{"formula": "trirutile Al2TeO6", "xc": "r2SCAN, quasi-harmonic to first order", "mean linear thermal expansion coefficient at 300 K from r2SCAN [10⁻⁶/K]": 4.7, "mean linear CTE (300–1000 K, r2SCAN) [10⁻⁶/K]": 6.6, "mode-averaged Grüneisen parameter at 300 K calculated with the r²SCAN functional": 1.10, "isochoric temperature derivative of pressure at 300 K from r2SCAN [MPa/K]": 3.10}
{"formula": "Zn4Si8O17(BO3)2", "sg": "P1, no. 1", "xc": "r2SCAN", "magnetic moment per atom [μB per atom]": 0.00}